Computed values

PBE0-D3(BJ)/SMD//B3LYP-D4 predicts that the aqueous cleavage of the Zr-O bond of Zr(OH)2F-OZr(OH)3 (a cluster model of ZrO2) by HF with H3O⁺ (3 further explicit waters, etchant at 1 mol/L, its parts already together, a path on which the metal first binds the new group) (remark: this method missed its lab check; includes the metal's uptake of water; the metal may hold too few waters; forms with a further bridge, which can be much lower, were left out) has a Gibbs free energy of the reactant complex relative to the separated reactants at 25 °C of -86.2 kJ mol⁻¹, a ΔG‡(TS1) vs. separated reactants (Zr–F formation, 25 °C) of -69.4 kJ mol⁻¹, a Gibbs free energy of the first intermediate (bond intact, new non-water ligand on the metal) relative to the separated reactants at 25 °C of -135.0 kJ mol⁻¹, a Gibbs free energy of TS2 (2 H transfers) relative to the separated reactants at 25 °C of -95.4 kJ mol⁻¹, a relative Gibbs energy ΔG of INT2 (bond uncleaved, incoming non-water group bound to the metal, 25 °C, separated reactants as zero) of -145.8 kJ mol⁻¹ and a ΔG(separated reactants → Int3, 25 °C) with the bond unbroken and a new metal-bound group other than H₂O of -94.3 kJ mol⁻¹. harmonic transition-state theory on r2SCAN+rVV10//rev-vdW-DF2 gives Zn(C2H5)2F* + MoF4* → Mo(C2H5)F4* + Zn(C2H5)F* on Mo(110) (remark: the same calculation in rev-vdW-DF2 missed its lab check on barriers; the barrier may be far too high, as the path may not begin at the reactant's lowest pose; only an estimate, as no saddle converged) a lg(k_rev/s⁻¹) at 300 °C, site-normalised, unit coverages of 5.0. LAK on r2SCAN geometries gives an In atom (neighbours O at 2.14, 2.17, 2.17, 2.22 and 2.52 Å; H at 1.83 Å; nearest metal Zn at 2.99 Å; 1.83 Å from the defect) at an O vacancy holding one H (charge -1; as H on metal; the missing O was bonded to 3 In; nearest metals In at 2.0 Å, In at 2.2 Å, In at 2.3 Å, Ga at 3.2 Å and Zn at 3.6 Å) in low-density a-InGaZnO4 model with ρ = 4.75 g·cm⁻³ (remark: such values missed their lab check, which had only other elements; a learned potential made the glass; it may ionize in a larger cell; metals trap two of the electrons, and in HSE06 such forms are almost never as stable as charge +1) a ¹¹⁵In NMR quadrupolar coupling parameter C_Q of 86 MHz and an electric-field-gradient (EFG) asymmetry η of 0.45. rev-vdW-DF2 gives H2O2 adsorbed on bare cubic TaN(100), distorted (coverage 0.65 per nm², reacted: split into 2 × OH (on Ta), 1 O-O bond opened) (remark: the same calculation in r2SCAN+rVV10 missed its lab check; the thin slab distorts; the surface is metastable, as it has a lower form; other products may be lower) a reactive adsorption energy from the gas (negative if exothermic) of -6.63 eV.